DFT results

formula	functional	remark	electron barrier [eV]	hole barrier [eV]
Fm-3m Au(111) on Pmn21 Cu2HgSiSe4(010)	r2SCAN+rVV10 with HSE06 band edges	this method failed a lab check: a barrier's change between two metals on one substrate	0.171	0.869
film of tetragonal Ta5Si3(110) on rhombohedral RbLaSe2(10-11)	r2SCAN+rVV10 with HSE06 band edges	this method failed a lab check: a barrier's change between two metals on one substrate	0.211	2.66
film of fluorite-type PrH2(110) on c-BN(110)	r2SCAN+rVV10 with HSE06 band edges	this method failed a lab check: a barrier's change between two metals on one substrate; 4f levels left out	1.86	3.93
film of fcc Al(100) on orthorhombic RuAs2(101)	r2SCAN+rVV10 with HSE06 band edges	this method failed a lab check: a barrier's change between two metals on one substrate	0.250	0.748
film of cubic FeCo(110) on cubic Bi4Si3O12(110)	r2SCAN+rVV10 with HSE06 band edges	this method failed a lab check: a barrier's change between two metals on one substrate	2.20	2.64
film of fluorite-type NiSi2(110) on tetragonal Cu2HgGeS4(001)	r2SCAN+rVV10 with HSE06 band edges	this method failed a lab check: a barrier's change between two metals on one substrate	0.324	0.759
film of bcc Cr(100) on rhombohedral InSe(0001)	r2SCAN+rVV10 with HSE06 band edges	this method failed a lab check: a barrier's change between two metals on one substrate	0.774	0.350
film of cubic TiN(100) on cubic Rb2O(100)	r2SCAN+rVV10 with HSE06 band edges	this method failed a lab check: a barrier's change between two metals on one substrate	2.08	0.663
film of tetragonal CuAl2(110) on orthorhombic BaGeO3(001)	r2SCAN+rVV10 with HSE06 band edges	this method failed a lab check: a barrier's change between two metals on one substrate	0.577	4.93
film of hexagonal TaS2(0001) on tetragonal NbO2(100)	r2SCAN+rVV10 with HSE06 band edges	this method failed a lab check: a barrier's change between two metals on one substrate	0.351	1.17
P21/m Nb2Se3(10-1) on F-43m CdSe(110)	r2SCAN+rVV10 with HSE06 band edges	this method failed a lab check: a barrier's change between two metals on one substrate	0.199	1.19
film of fcc Al(111) on tetragonal Sr4P2O(001)	r2SCAN+rVV10 with HSE06 band edges	this method failed a lab check: a barrier's change between two metals on one substrate	0.393	1.51